Computed values

the Al1 As5 Ga2 In2 (11$\bar{2}$0) surface in No. 160 (6.2 Å slab) was studied in PBEsol, where its E$_{vac}$ − E$_{CBM}$ equals 4.78 eV.
Within HSE06@PBE, the Al1 As6 Ga5 (010) surface in No. 8 (12.2 Å slab) is found to have an E$_{vac}$ − E$_{CBM}$ of 3.77 eV.
Within rSCAN, a sheet of SnGeSe2 in Pmc21 (5 layers) (remark: doubtful: the smearing may have much effect on the result) is found to have an E$_{vac}$ − E$_{CBM}$ of 5.06 eV.
The (100) surface of HfO2 in P42/nmc (7.2 Å film) was studied in revPBE, where its E$_{vac}$ − E$_{CBM}$ equals 1.91 eV. Experimentally, HfO2 (phase not stated) has an electron affinity of 2.5 eV.